DFT results

Within HSE06, ordered HgSe0.5Te0.5(100) surface (P-4m2) (20.2 Å film) is found to have a computed electronic band gap of 0.46 eV.

Within PBEsol+SOC, FePt3 (I4/mmm) is found to have a computed electronic band gap of 0.00 eV.

Within r2SCAN+D3(BJ), Br2H6SSe (R3m) (remark: doubtful: it relaxed to a cell whose proportions differ from the given one's by over 8%) is found to have a computed electronic band gap of 4.73 eV.

Al3Nb2Ru(10-10) surface (P6_3/mmc) (8.9 Å film) was studied in HSE06, where its computed electronic band gap equals 0.00 eV.

Within HSE06, the (010) surface of CsRbPdSe2 (Imm2) (7.6 Å film) is found to have a computed electronic band gap of 2.07 eV.

CoNiSi(110) surface (Pnma) (4.4 Å film) was studied in vdW-DF-cx, where its computed electronic band gap equals 0.00 eV.

Al4As4GaP (Imm2) was studied in HSEsol, where its computed electronic band gap equals 2.03 eV.

AgTe6Ti3(10-10) surface (R-3) (7.6 Å film) was studied in HSE12s, where its computed electronic band gap equals 0.00 eV.

FeGe2MnY(100) surface (I-4m2) (5.8 Å film) was studied in HSE06, where its computed electronic band gap equals 0.00 eV.

Ge2Y3(100) surface (P4/mbm) (3.8 Å film) was studied in HSE06, where its computed electronic band gap equals 0.00 eV.

phosphonium bromide (PH4Br) (P4/nmm) was studied in HSE06+D3, where its computed electronic band gap equals 5.30 eV.

Within PBEsol, V6W (P-1) is found to have a computed electronic band gap of 0.00 eV.

CoNbPb (F-43m) was studied in MS2, where its computed electronic band gap equals 0.97 eV.

AlGeP (P3m1) was studied in TM, where its computed electronic band gap equals 0.70 eV.

Within HSE06, FeMn2NiPd7Pt (Cm) is found to have a computed electronic band gap of 0.00 eV.

Within HSE06@PBE, ordered Cd0.5Hg0.5S (R3m) is found to have a computed electronic band gap of 1.04 eV.

Within HISS, InPd2Y2(100) surface (P4/mbm) (11.5 Å film) is found to have a computed electronic band gap of 0.00 eV.

Al4Mg2Sr3(010) surface (C2/m) (4.8 Å film) was studied in r2SCAN, where its computed electronic band gap equals 0.00 eV.

lithium thioantimonate (Li3SbS4) (Pmn2_1) was studied in r2SCAN, where its computed electronic band gap equals 2.56 eV.

Within r2SCAN+SOC, a sheet of Pt2SSe3 (P21/m) (2 layers) is found to have a computed electronic band gap of 0.78 eV.

Cu2SiGeO6 (Pmm2) was studied in SOGGA, where its computed electronic band gap equals 0.00 eV.

AsB5BiP2Sb (P1) was studied in HSE03, where its computed electronic band gap equals 1.27 eV.

The (0001) surface of bismuth sulfide (Bi2S3) (R-3c) (6.2 Å film) was studied in HSE06, where its computed electronic band gap equals 1.71 eV. Measurements on bulk Bi2S3 (Pnma) find a band gap of 1.3 eV (direct).

Al2CuHf2Ni3 (P3m1) was studied in HSE12s, where its computed electronic band gap equals 0.00 eV.

A (100) film of FePt2Ni8 (about 12 Å thick (on the ordered crystal's own axes), with Co for the outermost Pt) was studied in HSE06, where its computed electronic band gap equals 0.00 eV.

Within HSEsol, Ir3Rh(0001) surface (P6_3/mmc) (6.6 Å film) is found to have a computed electronic band gap of 0.00 eV.

Within HISS, Ge3MoNb4(101) surface (I4/mcm) (9.0 Å film) is found to have a computed electronic band gap of 0.00 eV.

CrI3Rb(100) surface (C2/m) (20.4 Å film) was studied in HSE06, where its computed electronic band gap equals 2.11 eV.

Within HSE06, the (10-10) surface of Sc2PdGa3 (P63/mmc) (9.1 Å film) is found to have a computed electronic band gap of 0.00 eV.

The (100) surface of MgAuZn2 (I-4m2) (8.1 Å film) was studied in AM05, where its computed electronic band gap equals 0.00 eV.

Within HSE06, HfO8SiTi2(100) surface (Imm2) (9.6 Å film) is found to have a computed electronic band gap of 2.83 eV.

The (110) surface of calcium squarate (CaC4O4) (I4_1/amd) (7.3 Å film) was studied in HSE06, where its computed electronic band gap equals 5.03 eV.